DFT results

r2SCAN meta-GGA gives orthorhombic La$_{3}$RuN [No. 62] an ε$_{1}$ at 633 nm of 4.2 and an absorptive part ε$_{2}$ of the complex permittivity for 633 nm light of 19. r2SCAN meta-GGA predicts that tetragonal Mg$_{2}$ZrIn [No. 123] has a shear elastic modulus of 47.6 GPa, a modulus of elasticity of 117 GPa, a Poisson ratio of 0.22, a theoretical density of 4.94 g cm⁻³, a bulk modulus (K) of 70.2 GPa and a universal anisotropic index of 0.74. r2SCAN meta-GGA gives orthorhombic Mo$_{2}$CoPt [No. 25] a total magnetic moment per atom of 0.0 μ_B/atom. r²SCAN+U predicts that trigonal La$_{3}$NiAl$_{2}$O$_{9}$ [No. 164] has a total magnetic moment per atom of 0.1 μ_B/atom.